Ag2TcCl6 [R-3]
functional: HSE06 hybrid DFT
calculated minimum vertical gap between the valence and conduction bands: 2.69 eV

SrPdTe [I41md]
functional: HSE06 hybrid DFT
calculated minimum vertical gap between the valence and conduction bands: 0.94 eV
calculated Eg (with SOC): 0.55 eV
calculated lowest direct energy gap with spin–orbit effects: 0.91 eV

Gd4B4O11F2 [C2/c, no. 15]
functional: HSE06 hybrid DFT
calculated minimum vertical gap between the valence and conduction bands: 7.22 eV

Li3Fe2(PO4)3 [P21/c]
functional: r²SCAN+U
calculated minimum vertical gap between the valence and conduction bands: 2.80 eV